Calculated properties

## LiPdP [F4̄3m]
MACE-MPA-0 (machine-learned potential) results
B0: 82 GPa

## HfNb₂Mo₃ [P4/mmm]
PET-OMAD-S (machine-learned potential) results
B0: 176 GPa

## CoNiCuAl₃ [P3m1]
EAM (force field) results
B0: 86 GPa

## CuAgGa₄As₂Te₄ [C222]
DFT (PBEsol) results
B0: 57 GPa